Calculated properties

CAM-B3LYP gives carbon dioxide-I a bandgap calculated with CAM-B3LYP of 11.62 eV.